Simulation summary

vacuum-separated Hf$_{0.5}$Zr$_{0.5}$O$_2$ ($\bar{1}$11) slab containing 6 cation layers and constructed from the monoclinic structure (space group P21/c), Hf and Zr in alternate planes, with 2 H2O taken up on each face, doped with 1 Si for Hf per 44 Å² cell, dopants in the outermost cation layer at the face with the higher vacuum level before doping by r2SCAN+rVV10 (remark: not checked against measurements; includes a lasting rearrangement of the host; sensitive to the arrangement of H) -> layer-resolved mean bond-vector change on doping, cation layer 1 from the higher-E$_{vac}$ face of the pristine film 0.52 Å, layer-resolved mean bond-vector change on doping, cation layer 2 from the higher-E$_{vac}$ face of the pristine film 0.06 Å, layer-resolved mean bond-vector change on doping, cation layer 3 from the higher-E$_{vac}$ face of the pristine film 0.02 Å, layer-resolved mean bond-vector change on doping, cation layer 4 from the higher-E$_{vac}$ face of the pristine film 0.01 Å, layer-resolved mean bond-vector change on doping, cation layer 5 from the higher-E$_{vac}$ face of the pristine film 0.01 Å, layer-resolved mean bond-vector change on doping, cation layer 6 from the higher-E$_{vac}$ face of the pristine film 0.01 Å